First-principles data

Within DFT-r2SCAN, WHfS2Te2 (P-6m2, #187) is found to have a density of electronic states g(E) within roughly 0.2 eV on either side of the Fermi level of 0.317 states/eV per atom. Within optB88-vdW, MoReSe4 (P-6m2, #187) (pressure: 3 GPa) is found to have a density of electronic states g(E) within roughly 0.2 eV on either side of the Fermi level of 0.638 states/eV per atom. WReS3Te (P3m1, #156) was studied in PBE+D3(BJ), where its density of electronic states g(E) within roughly 0.2 eV on either side of the Fermi level equals 0.445 states/eV per atom, its spin polarisation near the Fermi level equals 4.50 % and its highest spin moment of any atom equals 0.219 Bohr magnetons. Within PW91, PbHgSSe (Pmm2, #25) (remark: doubtful) is found to have a density of electronic states g(E) within roughly 0.2 eV on either side of the Fermi level of 0.096 states/eV per atom. Within DFT-PBEsol, ScRh (Pm-3m, #221) (constrained to the YRh lattice) is found to have a density of electronic states g(E) within roughly 0.2 eV on either side of the Fermi level of 0.510 states/eV per atom, a VRH shear modulus G of 32.35 GPa, a Young's modulus E in the Hill approximation of 82.97 GPa, a C11 of 114.2 GPa, a C12 of 38.27 GPa and a C44 of 29.05 GPa. Within SCAN, LaZrBr2 (R3m, #160) ((0001) plane strained biaxially by +1%) (remark: doubtful: the average over energy may be far from the value at the Fermi level itself, and can even change the other way) is found to have a density of electronic states g(E) within roughly 0.2 eV on either side of the Fermi level of 1.044 states/eV per atom. ordered Si2.5Ge0.5C2 (I-4m2, #119) (+1.5% [001] uniaxial strain) was studied in DFT-PBEsol (remark: doubtful: the k-mesh, or the interpolation on it, may be too coarse), where its density of electronic states g(E) within roughly 0.2 eV on either side of the Fermi level equals 0.141 states/eV per atom. Within DFT-PBEsol, CoNiCuAl3 (P4mm, #99) (constrained to the PtNiCuAl3 lattice) is found to have a density of electronic states g(E) within roughly 0.2 eV on either side of the Fermi level of 0.329 states/eV per atom, a spin polarisation near the Fermi level of 9.72 % and a highest spin moment of any atom of 0.512 Bohr magnetons. CrFeN2 (P-4m2, #115) was studied in DFT-r2SCAN, where its density of electronic states g(E) within roughly 0.2 eV on either side of the Fermi level equals 0.465 states/eV per atom, its average band velocity magnitude at EF equals 3.839 10⁵ m/s, its spin polarisation near the Fermi level equals 9.13 % and its highest spin moment of any atom equals 1.826 Bohr magnetons. Within optB88-vdW, Au3CuSn4 (C2/m) (+2% biaxial strain in the (001) plane, other dimensions held) is found to have a density of electronic states g(E) within roughly 0.2 eV on either side of the Fermi level of 0.373 states/eV per atom, a strain-induced change in total energy of 9.112 meV atom⁻¹ and a direction-averaged in-plane stress σip (positive for tension) of 2.897 GPa. Ga2NAs (P3m1, #156) was studied in DFT-r2SCAN, where its density of electronic states g(E) within roughly 0.2 eV on either side of the Fermi level equals 0.121 states/eV per atom. Within AM05, WMo4As3P2 (Cm) is found to have a density of electronic states g(E) within roughly 0.2 eV on either side of the Fermi level of 0.455 states/eV per atom. Sc4GeAlC2 (P-6m2, #187) (+1.5% [0001] uniaxial strain) was studied in DFT-PBE, where its density of electronic states g(E) within roughly 0.2 eV on either side of the Fermi level equals 0.433 states/eV per atom, its strain-induced change in total energy equals 2.122 meV atom⁻¹ and its uniaxial tensile stress (negative in compression) equals 2.730 GPa. VCrMo2N4 (P-3m1, #164) ((0001) plane strained biaxially by -1.2%) was studied in DFT-PBE (remark: doubtful), where its density of electronic states g(E) within roughly 0.2 eV on either side of the Fermi level equals 0.587 states/eV per atom, its strain-induced change in total energy equals 5.842 meV atom⁻¹ and its direction-averaged in-plane stress σip (positive for tension) equals -8.382 GPa. BaAs2 (P6/mmm, #191) was studied in DFT-r2SCAN, where its density of electronic states g(E) within roughly 0.2 eV on either side of the Fermi level equals 0.462 states/eV per atom. γ′-Fe3PdN ((001) plane strained biaxially by -2.4%) was studied in DFT-PBE, where its density of electronic states g(E) within roughly 0.2 eV on either side of the Fermi level equals 0.874 states/eV per atom, its spin polarisation near the Fermi level equals -60.70 %, its highest spin moment of any atom equals 2.688 Bohr magnetons and its direction-averaged in-plane stress σip (positive for tension) equals -9.182 GPa. Within DFT-r2SCAN, TiNbMo2 (Imm2, #44) is found to have a density of electronic states g(E) within roughly 0.2 eV on either side of the Fermi level of 0.800 states/eV per atom. Within DFT-PBE, LaYAl4 (F-43m) is found to have a density of electronic states g(E) within roughly 0.2 eV on either side of the Fermi level of 0.667 states/eV per atom. Within PW91, AuInSn (Cm, #8) ((001) plane strained biaxially by +2%) is found to have a density of electronic states g(E) within roughly 0.2 eV on either side of the Fermi level of 0.330 states/eV per atom. Within r²SCAN+rVV10, ReSSe (R3m, #160) is found to have a density of electronic states g(E) within roughly 0.2 eV on either side of the Fermi level of 0.682 states/eV per atom and an average band velocity magnitude at EF of 3.569 10⁵ m/s. CdO (P4/nmm) was studied in DFT-PBEsol (remark: doubtful), where its density of electronic states g(E) within roughly 0.2 eV on either side of the Fermi level equals 0.131 states/eV per atom. AuInSe2 (P3m1, #156) was studied in DFT-PBEsol, where its density of electronic states g(E) within roughly 0.2 eV on either side of the Fermi level equals 0.181 states/eV per atom and its average band velocity magnitude at EF equals 3.442 10⁵ m/s. Within rev-vdW-DF2, Nb2Zr2TiN5 (R-3m, #166) (remark: doubtful: the k-mesh, or the interpolation on it, may be too coarse) is found to have a density of electronic states g(E) within roughly 0.2 eV on either side of the Fermi level of 0.360 states/eV per atom. BiTe (R-3m) (+1% biaxial strain in the (0001) plane, other dimensions held) was studied in vdW-DF-cx, where its density of electronic states g(E) within roughly 0.2 eV on either side of the Fermi level equals 0.635 states/eV per atom, its strain-induced change in total energy equals 2.806 meV atom⁻¹ and its direction-averaged in-plane stress σip (positive for tension) equals 1.222 GPa.